formula	symmetry	case	theory	remark	result
La2O3(0001) (hexagonal, hydroxylated, 10.0 OH/nm²)	-	Mo atom (in ClMoO2; bonded to 2 O and Cl, and to 2 O of the surface) of the adsorbed product of the step O-H* + MoO2Cl2 → O-MoO2Cl* + HCl, coverage = 0.83/nm2	PBEsol ΔSCF on r2SCAN+rVV10 geometries	not checked against measurements; one of several forms of this termination; the surface is metastable, as it has a lower form; the product may have lower forms; a little less sure, as it converged slowly; less sure for a transition metal in a compound	core-level Mo 3d5/2 binding-energy shift (relative to Mo bonded to 2 O and 2 Cl in gaseous MoO2Cl2) -3.68 eV
rutile TiO2 with 2 Al for Ti and 1 O vacancy in 16 formula units	-	lowest arrangement found, (100) film at +1% biaxial strain, space group P1, the ideal rutile cell's axes	LDA	not checked against measurements; the rutile cell can't hold a distortion that may lower it; the cell is polar, so this may be a frozen ferroelectric's response; undoped rutile TiO2 comes out much too soft; includes local shifts around the defects	ionic polarization from formal charges 8.6 μC/cm²
non-crystalline In-Ga oxide of metal composition In:Ga = 1:2	-	12 O atoms (those within 4 Å of the defect) at interstitial H (charge -1; as H on metal; nearest metals In at 1.8 Å, Ga at 1.9 Å, Ga at 3.2 Å, In at 3.3 Å and Ga at 3.7 Å)	r2SCAN	not checked against measurements; a learned potential made the glass; usually not the lowest form at this charge; without the cell's charged background, about 0.2 eV higher per unit of positive charge	mean initial-state O 1s binding-energy shift (relative to the same atoms without the defect) -0.18 eV
bare (111)-oriented iridium surface	-	W atom (in Cl3OW; bonded to O and 3 Cl, and to 2 Ir of the surface) of reacted WOCl4 (split into Cl3OW (on Ir) and Cl (on Ir)), coverage = 0.98/nm2	RPBE ΔSCF on r2SCAN+rVV10 geometries	not checked against measurements; other products may be lower; less sure for a transition metal in a compound	core-level W 4f7/2 binding-energy shift (relative to W bonded to O and 4 Cl in gaseous WOCl4, after adding the adsorbate-free surface's work function) -4.20 eV
diamond cubic Si	Fd-3m	Ge on Si's site next to S on Si's site, charge +2, atom: Si with 3 Si at 2.36 Å and 1 S at 2.40 Å, 2.4 Å from the defect	r2SCAN ΔSCF	such values missed their lab check; one k-point can split like atoms by about 0.3 eV; the frozen core may make Si's shifts 10 to 20% too large	initial-state part of the Si 2p shift (relative to the perfect crystal) 1.58 eV
NiSi2	No. 225	Ge_Si	r2SCAN + defect scattering theory	not checked against measurements; the real crystal may never be dilute in its defects; may not be converged with the cell's size	residual resistivity in the dilute limit 1.05 μΩ cm per at.%
N in place of O near the interface of amorphous SiO2 atop amorphous InGaZnO4 in model 2	-	a-InGaZnO4 side of interface 1, d = 6.4 Å	HSE06	one site in one model; a metastable level; includes a wider rearrangement of the stack; an unsure charge correction; this method missed its lab check	transition level above valence band of amorphous InGaZnO4 (+3/+2) 1.58 eV
clean C54-TiSi2(001)	-	Cl atom (bonded to Si, and to Ti of the surface; one of 2 alike) of intact adsorbed SiCl4, coverage = 0.64/nm2	r2SCAN on r2SCAN+rVV10 geometries	the thin slab distorts; the surface is metastable, as it has a lower form; at best metastable, as a reacted form is lower	Bader charge of Cl (ground state) -0.76 e; Bader charge of Cl (with the core hole, counting its charge) -0.19 e; adsorbate's gain of Bader electrons with the core hole (which overstates the charge transfer) 0.79
the gas-phase ion-pair formation e⁻ + SiI(OMe)3 → Si(OMe)3⁺ + I⁻ + e⁻	-	-	B2GP-PLYP-D3(BJ)//ωB97X-D3(BJ)	not checked against measurements	thermochemical threshold energy at 0 K 6.66 eV
vapor-phase elimination of atomic I from CF2ClI to give CF2Cl	-	-	ωB97M-V//ωB97X-D3(BJ)	not checked against measurements	bond dissociation energy at 0 K 2.04 eV
Zr at the Cu(111)/TaN(0001) coincidence interface with Ta-terminated WC-type TaN	-	A = 0.66 nm² per solute, coincidence lattice of 4:3 surface meshes, azimuthal rotation 30°, TaN strained by -0.6% and -0.6%	r2SCAN	this method missed its lab check; an idealized interface, with no sites tried inside the TaN; the host has moments that may be an artifact; the conductor would break within itself first	Rice-Wang change in the work of separation per solute atom (negative if embrittling) (solute on the TaN fracture surface) -0.42 eV; change in the work of separation per area (solute on the TaN fracture surface) -0.10 J/m²
polar Pca2₁ Hf0.5Zr0.5O2 containing Ba on 3.12% of cation sites together with compensating O-site vacancies on 1.56% of O sites	-	single-domain (001) epitaxial film at +1% in-plane biaxial strain, single Zr16Hf15BaO63 SQS, 1 ∥ long axis, 3 ∥ polarization defined relative to the fluorite phase	r2SCAN+rVV10	not checked against measurements	piezoelectric constant e33 -1.80 C/m²; piezoelectric constant e31 -2.18 C/m²; piezoelectric constant e32 -1.91 C/m²; piezoelectric constant e15 -0.40 C/m²; piezoelectric constant e24 0.52 C/m²
amorphous mixed oxide of indium, gallium and zinc in the atomic proportions 1:1:2	-	O atom (bonded to 2 Ga and 1 Zn at 1.83 to 2.11 Å), defect-free, melt-quenched sample 6	HSE06 on r2SCAN geometries	such values missed their lab check; a learned potential made the glass	quadrupole coupling C_Q of ¹⁷O -4.24 MHz
LaRh6Ge4	P-6m2	r2SCAN structure	r2SCAN	-	ballistic conductance per area (across the (0001) plane) 0.403 ×10¹⁵ S/m²; ballistic conductance per area (across the (10-10) plane) 0.307 ×10¹⁵ S/m²; ballistic conductance per area (across the (11-20) plane) 0.309 ×10¹⁵ S/m²; ballistic conductance per area (across the (10-11) plane) 0.366 ×10¹⁵ S/m²
single Sb atom on freestanding graphene containing a 21.8° tilt grain boundary composed of 5-7 rings	-	-	HSE06+rVV10 on r2SCAN+rVV10 geometries	the same calculation in r2SCAN+rVV10 missed its lab check	binding energy (at its deepest site, against the free atom, positive if bound) 0.20 eV; energy relative to the free atom (at the transition state for passing through) 8.16 eV; energy relative to an adatom on the pristine sheet (at its deepest site) -0.01 eV; energy relative to an adatom on the pristine sheet (at the transition state for passing through) 8.35 eV
the gas-phase reaction SiCl3(CH2CH2CH3) + Si(OH)(NH2)3 → Si(NH2)3(OSiCl2(CH2CH2CH3)) + HCl	-	second reactant: a molecular model of a silanol on nitride; surface modeled: silicon nitride	ωB97M-V//ωB97X-D3(BJ)	not checked against measurements; part of the path wasn't followed, so the barrier may be higher	activation enthalpy at 298 K (from separated reactants, singlet path) 35.1 kJ/mol